In-Ga-O in the amorphous phase (In:Ga at. ratio 1:5), Ga atom (bonded to 4 O; to 5 O without the defect; 2.04 Å from the defect) at an O vacancy (charge +2; the missing O was bonded to 3 Ga; nearest metals Ga at 2.0 Å, Ga at 2.0 Å, Ga at 2.3 Å, Ga at 2.8 Å and Ga at 3.0 Å) by DFT-r2SCAN (remark: not checked against measurements; a learned potential made the glass; without the cell's charged background, about 0.2 eV higher per unit of positive charge; with the core hole its sign may differ) => initial-state contribution to the Ga 1s binding energy shift from the average over Ga atoms in the defect-free film 0.44 eV, initial-state Ga 1s core-level binding energy shift relative to the same atom in the defect-free structure 0.94 eV
Ga-Zn-O in the amorphous phase (Ga:Zn at. ratio 1:1), Ga atom (bonded to 4 O; 3.46 Å from the defect) at an O vacancy holding two H (charge +2; as one H on metal and a hydroxyl; the missing O was bonded to 2 Ga and 1 Zn; nearest metals Ga at 1.5 Å, Zn at 2.4 Å, Ga at 2.5 Å, Zn at 3.1 Å and Zn at 3.3 Å) by DFT-r2SCAN (remark: not checked against measurements; a learned potential made the glass; without the cell's charged background, about 0.2 eV higher per unit of positive charge; with the core hole its sign may differ) => initial-state contribution to the Ga 1s binding energy shift from the average over Ga atoms in the defect-free film 0.23 eV, initial-state Ga 1s core-level binding energy shift relative to the same atom in the defect-free structure 0.52 eV
Ga-Zn-O in the amorphous phase (Ga:Zn at. ratio 5:1), Ga atom (bonded to 4 O; 3.28 Å from the defect) at an O vacancy (charge +2; the missing O was bonded to 3 Ga; nearest metals Ga at 1.8 Å, Ga at 1.9 Å, Ga at 2.6 Å, Ga at 3.2 Å and Ga at 3.3 Å) by DFT-r2SCAN (remark: not checked against measurements; a learned potential made the glass; includes a lasting rearrangement of the glass; without the cell's charged background, about 0.2 eV higher per unit of positive charge; with the core hole its sign may differ) => initial-state contribution to the Ga 1s binding energy shift from the average over Ga atoms in the defect-free film -0.12 eV, initial-state Ga 1s core-level binding energy shift relative to the same atom in the defect-free structure 0.19 eV
Ga-Zn-O in the amorphous phase (Ga:Zn at. ratio 2:1), Ga atom (bonded to 4 O; 3.90 Å from the defect) at an O vacancy holding one H (charge -1; as H on metal; the missing O was bonded to 3 Ga; nearest metals Ga at 1.5 Å, Ga at 1.7 Å, Ga at 2.1 Å, Zn at 3.6 Å and Ga at 3.6 Å) by DFT-r2SCAN (remark: not checked against measurements; a learned potential made the glass; metals trap two of the electrons; without the cell's charged background, about 0.2 eV higher per unit of positive charge; with the core hole its sign may differ) => initial-state contribution to the Ga 1s binding energy shift from the average over Ga atoms in the defect-free film -0.53 eV, initial-state Ga 1s core-level binding energy shift relative to the same atom in the defect-free structure -0.02 eV